crystal  space group  system  method  result
PdNi3  Cmmm  -  MACE-MPA-0 (machine-learned potential)  shear modulus (VRH average) 87.27 GPa; Young's modulus (Voigt–Reuss–Hill average) 228.2 GPa
HgCdSe₂  P3m1  sheared by +4.5% between the [11̄00] and [0001] axes  Stillinger-Weber (force field)  strain energy 3.913 meV atom⁻¹; stress in shear 0.994 GPa